First-principles data

We ran GGA-PBEsol on neutral vanadium on the Ta site in cubic MoV4Ta [F-43m] (relative to the pure elements, supercell of 24 atoms) and found that its formation energy is 0.74 eV.

We ran LDA on monoclinic Mo2S3Se [Pm] (remark: doubtful) and found that its average electron effective mass is 0.58 m_0.

As measured, undoped Ga0.5In0.5P (alloy, F-43m) has a band gap of 1.9 eV (298 K, direct, random alloy (disordered Ga/In)). When Si substituting for P in CuAu-ordered InGaP2 [P-4m2] (1 in 16) is calculated with GGA-PBEsol, the calculated largest energy gap near the Fermi level is 0.737 eV and the calculated highest occupied to lowest unoccupied eigenvalue gap is 0.000 eV.

When Co3Cu [P-6m2] is calculated with GGA-PBE, the incompressibility is 183 GPa.

When the neutral O vacancy (site 6 of 6) in trigonal Zn2MgO3 [P3m1] (relative to the pure elements, supercell of 48 atoms) is calculated with PBE+D3 (remark: doubtful: it includes the strain energy of another functional's geometry), the formation energy is 4.36 eV.

We ran SevenNet-0 (machine-learned potential) on rhombohedral Zn4Pd3Ag [R-3m] and found that its isotropic shear modulus μ (Hill approximation) is 23.38 GPa, its polycrystalline Young's modulus (Hill) is 65.70 GPa, its single-crystal elastic constant C11 is 135.0 GPa, its single-crystal elastic constant C12 is 93.50 GPa, its single-crystal elastic constant C13 is 98.90 GPa and its single-crystal elastic constant C33 is 210.0 GPa.

We ran PET-MAD-S 1.6 (machine-learned potential) on hexagonal PdBi (10-10) [P63/mmc] (slab thickness = 14.7 Å) and found that its surface energy is 0.67 J/m^2.

We ran GGA-PBEsol on HfZr2TiN2 [Amm2] and found that its unit cell dimension a is 3.198 Å, its unit-cell parameter b is 7.617 Å and its cell parameter along the c axis is 7.213 Å.

When orthorhombic Ta2AsP [Imm2] is calculated with r²SCAN, the enthalpy of formation is -0.82 eV/atom.

When monoclinic Pt2SSe2Te [Cm] is calculated with PET-MAD-S 1.6 (machine-learned potential), the volume is 22.6 Å^3/atom.

Experiment gives HfC (phase not stated) a mean surface energy of 2.13 J/m² (1723 K, multiphase equilibrium). When the (001) surface of rock-salt HfC [Fm-3m] (4.7 Å film) is calculated with PET-MAD-S 1.6 (machine-learned potential), the surface energy is 1.88 J/m^2.

When monoclinic Ge5Sn3 [Pm] is calculated with r²SCAN, the near-Fermi-level density of states (DOS, window half-width ≈ 0.4 eV) is 0.060 states/eV per atom.

When tetragonal WGeSi [I4mm] is calculated with GGA-PBE, the enthalpy of formation is -0.10 eV/atom.

When a neutral Co self-interstitial in cubic Co [Fm-3m] (relative to the pure elements, supercell of 27 atoms) is calculated with PET-OMat-S (machine-learned potential), the formation energy is 4.60 eV.

We ran PBE+rVV10L on Pb at the Al position in orthorhombic GaAlIn2P2As2 [Fmm2] (sublattice concentration 1/4) (remark: doubtful: it includes the strain energy of another functional's geometry) and found that its substitutional energy is 1.92 eV.

We ran mBJ on tetragonal SnHf2GeO8 [I-4m2] and found that its calculated bandgap is 4.85 eV.

When rhombohedral In2SeS [R3m] is calculated with SevenNet-0+D3(BJ) (machine-learned potential), the volume is 27.7 Å^3/atom.

We ran PBE0@PBE on an isolated sheet of tetragonal SnPbO2 [P4/nmm] (3 monolayers) and found that its calculated minimum direct energy gap is 3.047 eV.

We ran r²SCAN on CdCoC2O6 [R-3] and found that its volume is 10.4 Å^3/atom.

We ran Stillinger-Weber (force field) on trigonal Zn3SeTe2 [P3m1] and found that its volume is 26.5 Å^3/atom.

When neutral W on the Ta site in orthorhombic W2Ta [Fmmm] (Ta-rich limit, 36-atom supercell under -1.2% (001) biaxial strain ({110} of the parent cubic lattice)) is calculated with r²SCAN (remark: doubtful: it includes the strain energy of another functional's geometry), the formation energy is -0.03 eV.

We ran GGA-PBE on cubic HfSiO4 (110) [F-43m] (slab thickness = 8.7 Å) and found that its conduction band minimum below the vacuum level is 5.04 eV.

When monoclinic NiCoGeSi (001) [P21/m] (slab thickness = 11.9 Å) is calculated with PET-OMat-S (machine-learned potential), the surface energy is 1.41 J/m^2.

When trigonal Al2InSb3 (11-20) [P3m1] (slab thickness = 8.8 Å) is calculated with PW91 (remark: doubtful: it includes the strain energy of another functional's geometry), the surface energy is 0.46 J/m^2.